{"compound": "La8N4S3Se3", "space_group": "Pm", "method": "PBE0@PBE", "calculated smallest direct gap [eV]": 3.118}
{"compound": "CsRbNi2F8", "space_group": "P4/nmm", "method": "PBE+U", "lattice constant a [Å]": 7.713, "lattice constant c [Å]": 6.340}
{"compound": "CuCl (copper(I) chloride)", "space_group": "P63mc, hexagonal", "system": "with the lattice vectors of CuBr", "experimental value": "unstrained CuCl (cubic ZnS type, F-43m): bulk modulus 40 GPa (mean cation polyhedral modulus, equals crystal's by symmetry)", "method": "PBE+D4", "bulk modulus [GPa]": 20}
{"compound": "Sr2MnIn2O6", "space_group": "I4/mmm, tetragonal", "method": "PBE+U", "volume [Å³ per atom]": 14.7}
{"compound": "PdNiSi2", "space_group": "P21/m", "method": "GGA-PBE", "volume [Å³ per atom]": 13.7}
{"compound": "Sr2Sn2As3Cl3", "space_group": "Cm, monoclinic", "system": "(100) in-plane biaxial strain of -2.25%", "method": "rev-vdW-DF2", "density [g/cm³]": 4.572}
{"compound": "BaPbSn2O6", "space_group": "Amm2, orthorhombic", "method": "optB88-vdW", "remark": "doubtful: the gap is so narrow that the bands may be inverted", "electron effective mass [electron masses]": 0.19}
{"compound": "TaFe2", "space_group": "Fd-3m, cubic", "method": "r²SCAN", "remark": "doubtful", "volume [Å³ per atom]": 13.4}
{"compound": "HfSnGe2O8", "space_group": "Cmmm, orthorhombic", "method": "SCAN", "formation energy [eV per atom]": -2.32}
{"compound": "RbNaH2O2", "space_group": "Pm, monoclinic", "method": "GGA-PBE", "volume [Å³ per atom]": 17.3}
{"compound": "GeZrSi2O8", "space_group": "I-4m2, tetragonal", "method": "WC", "remark": "doubtful: it includes the strain energy of another functional's geometry", "formation energy [eV per atom]": -2.59}
{"compound": "La4FeCuO8", "space_group": "Cmmm, orthorhombic", "system": "(010) in-plane biaxial strain of +0.8%", "method": "GGA-PBEsol", "longest distance from Fe to its first shell of neighbours [Å]": 1.890, "strain normal to the (010) plane [%]": -0.576}